First-principles data

When the (11-20) surface of YScAl2N4 (R-3m) (7.8 Å film) is calculated with PBE, the E_vac − E_VBM is 3.4 eV.
We ran r²SCAN+rVV10 on a 2D form of Mo₃SSe₄Te (Cm) (thickness 1 layer) (remark: doubtful) and found that its E_vac − E_VBM is 5.8 eV.